formula	space group	system	functional	remark	result
NbC (niobium(IV) carbide)	Fm-3m, #225	Ga diffusion via vacancies, substitutional on the Nb site, paired with V_Nb	RPBE on r²SCAN geometries	the same calculation in r2SCAN missed its lab check; the ideal crystal is unstable in this method	activation energy of diffusion at a fixed vacancy concentration 4.13 eV
N vacancy plus H close to the interface between Al2SiO5 and the (0001) face of GaN	-	1.5 Å inside GaN from interface 1, Al2SiO5/GaN on the (0001) Ga face	hybrid DFT (HSE06)	one site in one model; its depth differs with its charge	total spin moment in charge state -1 1 μB; d_min of the H atom (bond to Ga, q = -1) 1.615 Å; IAO charge of the H atom, charge state -1 -0.13 e; Hirshfeld spin population of the most spin-polarized atom, Ga, charge state -1 0.24 μB
gas-phase conversion of Ga(CH3)3 to Ga(CH3)2(PH2) via protonolysis by PH3 with release of CH4	-	-	PBE0-D3(BJ)//ωB97X-D3(BJ)	the same calculation in ωB97M-V missed its lab check on activation energies	ΔH‡ (298 K, singlet path, vs. separated reactants) 86.6 kJ mol⁻¹
amorphous 2:3:1 indium-gallium-zinc oxide	-	Ga atom (bonded to 4 O; to 5 O without the defect; 2.80 Å from the defect) at an O vacancy (charge 0; the missing O was bonded to 1 In and 2 Ga; nearest metals Ga at 1.6 Å, In at 1.7 Å, Ga at 2.8 Å, Ga at 3.2 Å and Ga at 3.6 Å)	DFT (r2SCAN)	not checked against measurements; a learned potential made the glass; includes a lasting rearrangement of the glass; with the core hole its sign may differ	initial-state Ga 1s core-level binding energy shift relative to the Ga average in the defect-free film 0.32 eV; Ga 1s binding energy shift in the initial-state approximation, relative to the same atom without the defect 0.06 eV
clean (0001)-oriented α-Al2O3 slab	-	reaction Al* + 3 CH3SH(g) → Al vacancy holding 3 H + Al(SCH3)3(g) at a top Al atom (originally bonded to 3 O), surface area of 1.37 nm² per cell	HSE06-D3(BJ)//r²SCAN+rVV10	r2SCAN+rVV10 missed its lab check on which materials etch	overall ΔE per removed atom 0.30 eV
Sb substituting for Si close to the interface of SiO2 with the polar 4H-SiC surfaces	-	C-coordinated site (CN = 4) in 4H-SiC, d = 1.3 Å from interface 2, (000-1) C face in contact with SiO2	HISS	one site in one model; a metastable level in HSE06; includes a wider rearrangement of the stack; not converged with the cell's size; the same calculation in HSE06 missed its lab check	ε(0/-1) − E_VBM, 4H-SiC 1.22 eV
rocksalt-structured Al0.75Sc0.25N with 8.33% of its cation sites taken by Zn and 8.33% by Hf	-	stress-free, Al28Sc12Hf4Zn4N48 SQS supercell, one configuration	HSE06 on r²SCAN+rVV10 geometries	the same calculation in r2SCAN+rVV10 missed its lab check	energy referenced to the wurtzite polymorph 114.1 meV per formula unit
hydroxylated m-HfO2(001) at a bridging OH coverage of 7.6 nm⁻²	-	O atom (in C5HF6O2; bonded to C, and to Hf of the surface) of reacted hexafluoroacetylacetone (enol) (split into C5HF6O2 (on Hf) and H (on O)), adsorption density 0.95 nm⁻²	PBEsol ΔSCF on r²SCAN+rVV10 geometries	its lab check passed, but had no case like this; other products may be lower	O 1s core ionization energy (relative to the vacuum level of the surface with no adsorbate, calibrated using one experimental peak) 537.04 eV; E_B(O 1s) − E_B(substrate O 1s) 1.64 eV
reaction chd* → cyclo[CH2CHCHCHCHCH]* + H* on Si/Ti-terminated Ti5Si3(0001)	-	chd: 1,3-cyclohexadiene	harmonic transition-state theory on r²SCAN+rVV10//rev-vdW-DF2	the same calculation in rev-vdW-DF2 missed its lab check on barriers; run without spin, with rev-vdW-DF2's change with spin added; the program warned about an electronic state	200 °C forward rate constant, log10(k/s⁻¹) 6.9; 300 °C forward rate constant, log10(k/s⁻¹) 8.1; 400 °C forward rate constant, log10(k/s⁻¹) 9.0; lg(k_rev/s⁻¹) at 300 °C, site-normalised, unit coverages -2.5; log10 of the reactive sticking coefficient at 300 °C 0.0
amorphous 3:2:1 indium-gallium-zinc oxide	-	Ga atom (bonded to 4 O; to 5 O without the defect; 2.42 Å from the defect) at an O vacancy (charge +2; the missing O was bonded to 1 In, 2 Ga and 1 Zn; nearest metals In at 2.3 Å, Ga at 2.3 Å, Ga at 2.4 Å, Zn at 2.9 Å and Ga at 3.0 Å)	DFT (r2SCAN)	such values missed their lab check; a learned potential made the glass	C_Q(⁷¹Ga) 32.9 MHz; electric field gradient asymmetry parameter 0.24
monoclinic zirconium oxide	P2_1/c, #14	Nb–Cl complex (Nb_Zr–Cl_O), charge +1, spin 1/2, on the O site with 3 Zr at a mean 2.09 Å, about C1 symmetry, nucleus: Zr with 7 O at 2.04 to 2.26 Å, 3.35 Å from the atom with the most spin	hybrid DFT (HSE06)	hardly checked against measurements for such a metal; the isotropic part lacks core polarization	⁹¹Zr anisotropic hyperfine coupling constant b (A∥ = a + 2b) 0.59 MHz
AlH2 adsorbed on Al/Cu-terminated η2-CuAl(001) (axes b < c < a)	-	-	rev-vdW-DF2	this method missed its lab check	formation energy relative to Al(s) and H2(g) -0.49 eV
atomic B on the ferromagnetic Ni(100) surface	-	1.8 B atoms/nm², most stable site	RPBE on rescaled rev-vdW-DF2 geometries	the same calculation in rev-vdW-DF2 missed its lab check on pure metals	energy change on dissociating gaseous BH3 into one B adatom and 3/2 H2(g) (negative if energy is released) -1.49 eV
the reaction CH2NH2* → CH2* + NH2* on Al/Cu-terminated θ-CuAl2(101)	-	-	r²SCAN+rVV10//rev-vdW-DF2	the same calculation in rev-vdW-DF2 missed its lab check	barrier height from the adsorbed reactant to the transition state 1.34 eV
Al(CH3CH(CH2)CH3)2(Me-amd)* → Al(CH3CH(CH2)CH3)2* + Me-amd* on the Al/Ru-terminated RuAl(110) surface	-	Me-amd: N,N'-dimethylacetamidinate	harmonic transition-state theory on rev-vdW-DF2	this method missed its lab check on barriers	200 °C forward rate constant, log10(k/s⁻¹) 8.8; 300 °C forward rate constant, log10(k/s⁻¹) 9.7; 400 °C forward rate constant, log10(k/s⁻¹) 10.4; lg(k_rev/s⁻¹) at 300 °C, site-normalised, unit coverages 7.7; log10 of the reactive sticking coefficient at 300 °C 0.0
gas-phase protonolysis of CpRu(CO)2Et by CH3SH, giving Ru(C2H5)(CH3S)(CO)2 and CpH	-	-	ωB97M-V//ωB97X-D3(BJ)	this method missed its lab check on activation energies; the saddle lies below the separated products; part of the path wasn't followed, so the barrier may be higher	ΔH‡ (298 K, singlet path, vs. separated reactants) 121.0 kJ mol⁻¹
Ni2Si (dinickel silicide)	Pnma, #62	Co2Si-type, b < a < c, (101)[010] shear, all other stress components relaxed	DFT (r2SCAN)	this method missed its lab check	ideal shear strength (ISS) taken as the first peak in true stress 9.51 GPa; theoretical strength as a fraction of the shear modulus (τ_th/μ) 0.123
amorphous In-Ga mixed oxide with a molar In-to-Ga ratio of 1:2	-	O atom (bonded to 3 Ga; 2.81 Å from the defect) at an O vacancy with two H 3.5 and 4.1 Å away (charge 0; as two H on metals; the missing O was bonded to 1 In and 2 Ga; the metals nearest to the vacant site are Ga at 2.0 Å, In at 2.0 Å, Ga at 2.3 Å, In at 3.0 Å and In at 3.5 Å)	HSE06 on r²SCAN geometries	such values missed their lab check; a learned potential made the glass	¹⁷O quadrupolar coupling constant C_Q 6.60 MHz
solid Cr(C12H18)(CO)3 (C12H18 has SMILES Cc1c(C)c(C)c(C)c(C)c1C)	-	8-formula-unit primitive cell of the Pbca molecular solid	r²SCAN-D4//rev-vdW-DF2	the same calculation in rev-vdW-DF2 missed its lab check on differences between like compounds	magnitude of the static lattice energy (vibrations neglected) 116.7 kJ mol⁻¹; heat of sublimation at 298 K 111.9 kJ mol⁻¹; dispersion component (D4) of the static energy of sublimation 66.3 kJ mol⁻¹
reaction cyclo[C(CH3)(Si)CHCHCHCH]* → (MeCp)* + Si* on Sc/Si-terminated ScSi(010) (axes c < a < b)	-	-	harmonic transition-state theory on optB88-vdW//rev-vdW-DF2	the same calculation in rev-vdW-DF2 missed its lab check on barriers	200 °C forward rate constant, log10(k/s⁻¹) 10.5; 300 °C forward rate constant, log10(k/s⁻¹) 10.8; 400 °C forward rate constant, log10(k/s⁻¹) 11.0; lg(k_rev/s⁻¹) at 300 °C, site-normalised, unit coverages -3.3
polar orthorhombic (Pca21) Hf0.75Zr0.25O2 with Ge on 6.25% of the cation sites	-	stress-free, one quasi-random Hf23Zr7Ge2O64 cell, single domain, axis 1 the long one and 3 along the polarization as counted from fluorite	DFT (LDA)	not checked against measurements	substrate-clamped piezoelectric response d33,f along c -4.29 pm/V
Si(111):H (1 H per topmost Si)	-	ordered monolayer of the alkene C13H27N (Si-H* + R-CH=CH2 → Si-CH2CH2R*, R = 11-aminoundecyl)	optB88-vdW on rev-vdW-DF2 geometries	not checked against measurements; a small difference, which magnifies errors	ΔE_rxn per additional molecule for a coverage change from 3.13 to 3.91 nm⁻² (exothermic if negative) -3.4 eV; ΔE_rxn per additional molecule for a coverage change from 3.91 to 5.21 nm⁻² (exothermic if negative) -0.3 eV
Zn2SnO4 (P4122) with substitutional W_Sn on 6.25% of Sn sites, 7.7×10²⁰ /cm³	-	periodic array of neutral dopants, at the undoped r2SCAN lattice, site symmetry 2	DFT (r2SCAN)	not checked against measurements	average first-shell distance around tungsten 1.994 Å; minimum nearest-neighbour distance of W 1.919 Å; longest bond length around W 2.056 Å; deviation of the tungsten position from the ideal site 0.03 Å; mag. moment/dopant 1.02 μB; average nearest-neighbor distance of the replaced atom in the undoped crystal 2.076 Å
sp²-bonded a-BN	-	reaction B-N + H2S → B-SH + H-N of one molecule with one B-N bond, attack at B 3-fold coordinated by N, leaving N 3-fold coordinated by B at 102° and 143° to the reacting bond, one 1.48 Å bond chosen for low TS and product energies	rev-vdW-DF2 on r²SCAN+rVV10 geometries	not checked against measurements; the glass is a bond-switching model	energy of the molecular precursor state relative to the gas-phase molecule plus the empty glass -0.52 eV